Computed values

Within r²SCAN, ordered Ge0.5Si0.5O2 (space group Cmmm) is found to have a hole mass (harmonic mean over directions) of 1.270 m_e.
Within GGA-PBE, InCu7O4 (space group P2/m) (-3% uniaxial strain along [001]) (remark: doubtful) is found to have a hole mass (harmonic mean over directions) of 1.116 m_e.
WMoS4 (space group Pm) (+2.25% biaxial strain in the (001) plane, other dimensions held) was studied in DFT-LDA, where its hole mass (harmonic mean over directions) equals 0.615 m_e.
Li4AgBr5 (space group I4/mmm) was studied in GGA-PBE, where its hole mass (harmonic mean over directions) equals 0.522 m_e.
ordered Mg0.5Zn0.5Cl2 (space group P-4m2) was studied in r2SCAN+D3(BJ) (remark: doubtful), where its hole mass (harmonic mean over directions) equals 1.757 m_e.
ordered Sr0.5Ca0.5ZrO3 (space group Imm2) was studied in GGA-PBEsol (remark: doubtful), where its hole mass (harmonic mean over directions) equals 0.860 m_e.
InAlO3 (space group R3c) was studied in LAK, where its hole mass (harmonic mean over directions) equals 2.774 m_e.
Within GFN1-xTB (tight binding), PbSi2N4 (space group P2_1/m) is found to have a hole mass (harmonic mean over directions) of 1.354 m_e, a shear modulus (Hill average) of 44.12 GPa, a Young's modulus (Hill average) of 116.0 GPa, a Poisson's ratio (Hill average) of 0.314 and a longitudinal speed of sound in a polycrystal of 5.432 km/s.
Within GGA-PBEsol, ordered Sc0.6In0.4N (space group R-3m) (at 2 GPa) is found to have a hole mass (harmonic mean over directions) of 0.398 m_e.
ordered Sn0.25Ge0.25Si0.5O2 (space group Pmmm) was studied in GGA-PBE, where its hole mass (harmonic mean over directions) equals 1.484 m_e.
Within GGA-PBE, ScInGa2O6 (space group R3) (-3.6% uniaxial strain along [1-100], other dimensions held) (remark: doubtful) is found to have a hole mass (harmonic mean over directions) of 1.803 m_e.
Within RPBE, a 2D sheet of ordered Bi2Te1.5Se1.5 (+2.25% biaxial strain in its plane) is found to have a hole mass (harmonic mean over directions) of 1.359 m_e.
Within GGA-PBEsol, NaBrF (space group I4/mmm) is found to have a hole mass (harmonic mean over directions) of 1.144 m_e.
Within GGA-PBE, MgZrTa2O8 (space group P2) is found to have a hole mass (harmonic mean over directions) of 2.198 m_e.
ordered Al2Mg0.5Zn0.5O4 (space group F-43m) was studied in GGA-PBE (remark: doubtful), where its hole mass (harmonic mean over directions) equals 1.072 m_e.
BaPbZr2O6 (space group Pmm2) (-1.5% biaxial strain in the (100) plane) was studied in r²SCAN (remark: doubtful), where its hole mass (harmonic mean over directions) equals 1.681 m_e.
Within GGA-PBEsol, HfSn3O8 (space group P2/m) (on the lattice of HfTi3O8) is found to have a hole mass (harmonic mean over directions) of 1.911 m_e.
ordered Cd2Sn0.5Si0.5O4 (space group F-43m) was studied in GGA-PBEsol (remark: doubtful), where its hole mass (harmonic mean over directions) equals 1.232 m_e.
Within GGA-PBEsol, ScInAlN3 (space group C2/m) (remark: doubtful) is found to have a hole mass (harmonic mean over directions) of 0.526 m_e.
Hf2TiSnS8 (space group Cm) (-1.5% biaxial strain in the (100) plane) was studied in PBE+D3(BJ), where its hole mass (harmonic mean over directions) equals 0.644 m_e, its energy relative to the unstrained cell equals 5.179 meV/atom and its mean in-plane stress, positive in tension equals -2.558 GPa.
A 2D sheet of PbBi2Se4 (+2% uniaxial strain in its plane, at right angles to a shortest lattice vector) was studied in WC, where its hole mass (harmonic mean over directions) equals 0.841 m_e, its energy relative to the unstrained cell equals 2.216 meV/atom and its uniaxial stress, positive in tension equals 1.644 N/m.
Experimentally, unstrained SiC (phase not stated) has a hole mass of 1 m_e (mean value). 2H-SiC (space group P63mc) (-0.75% biaxial strain in the (0001) plane) was studied in DFT-LDA, where its hole mass (harmonic mean over directions) equals 0.754 m_e, its energy relative to the unstrained cell equals 2.265 meV/atom and its mean in-plane stress, positive in tension equals -4.807 GPa.
Within GGA-PBEsol, Mg2CdGe3O6 (space group Cm) is found to have a hole mass (harmonic mean over directions) of 1.566 m_e.
ordered InSe0.25S0.75 (space group P1) was studied in r2SCAN+D3(BJ), where its hole mass (harmonic mean over directions) equals 0.382 m_e.